Simulation summary

compound, system, theory, result
gaseous SBr2⁺, "doublet, cation of: sulfur dibromide", ωB97X-D3(BJ), S partial atomic charge (Hirshfeld) 0.38 e; Hirshfeld charge q(Br) per atom 0.31 e; S Hirshfeld spin population 0.56; Hirshfeld spin population on each Br atom 0.22
gaseous SF5Br, name: bromopentafluorosulfur, ωB97X-D3(BJ), S partial atomic charge (Hirshfeld) 0.52 e; Hirshfeld charge q(F) per atom -0.10 e; Br partial atomic charge (Hirshfeld) -0.02 e